First-principles data

compound	symmetry	case	method	remark	highest optical phonon frequency at Γ [cm-1]
Cd3HgSTe3	Pm	at 1.5 GPa	r2SCAN	without LO-TO splitting	255
L12 TiPt3	Pm-3m	at 12 GPa	MEAM (force field)	without LO-TO splitting	329